Calculated properties

## monoclinic Ac2Mn2S5 (No. 12)
r2SCAN results
hole effective mass at 20° from [10−1]: 0.97 m₀
hole effective mass at 9° from [101]: 1.9 m₀
b-axis hole mass mh,b: 4.2 m₀

## triclinic Fe3CrV2(PO4)6 (No. 1)
r2SCAN+U results
hole effective mass at 18° from [10−1]: 11 m₀
hole effective mass at 13° from [01−1]: 24 m₀
hole effective mass at 8° from [111]: 38 m₀

## rhombohedral HgIn2NpCl6 (No. 146)
r2SCAN+rVV10 results
basal-plane hole effective mass: 6.4 m₀
hole effective mass along the c axis: 1.3 m₀

## monoclinic RbCuGaF6 (No. 5)
r2SCAN results
hole effective mass along [100]: 14 m₀

## tetragonal In2IrO6 (No. 136)
r2SCAN results
basal-plane hole effective mass: 4.6 m₀
hole effective mass along the c axis: 1.5 m₀

## monoclinic Co3Pa(BO3)4 (No. 5)
r2SCAN+U results
b-axis hole mass mh,b: 4.0 m₀
hole effective mass along [100]: 6.6 m₀

## monoclinic C12H8CdCl2N2 (No. 15)
r2SCAN+rVV10 results
hole band mass in a direction inclined at 10° to [001]: 5.3 m₀
hole eff. mass (10° from bc-plane normal): 12 m₀
b-axis hole mass mh,b: 28 m₀

## rhombohedral BaCd2(PO4)2 (No. 148)
r2SCAN results
basal-plane hole effective mass: 2.8 m₀
hole effective mass along the c axis: 3.4 m₀

## rhombohedral Cr2Ta2O11 (No. 166)
r2SCAN+rVV10 results
basal-plane hole effective mass: 2.3 m₀
hole effective mass along the c axis: 8.4 m₀

## hexagonal Ba2CuAgSb2 (No. 187)
r2SCAN+rVV10 results
basal-plane hole effective mass: 0.13 m₀
hole effective mass along the c axis: 0.67 m₀

## monoclinic V2OF5 (No. 7)
r2SCAN+U results
effective mass of holes at 12° to the a-axis: 5.1 m₀
mh* (12° from c*): 6.5 m₀
b-axis hole mass mh,b: 20 m₀

## BeCdSn2As4 (I-42m)
r2SCAN+rVV10 results
basal-plane hole effective mass: 0.41 m₀
hole effective mass along the c axis: 0.37 m₀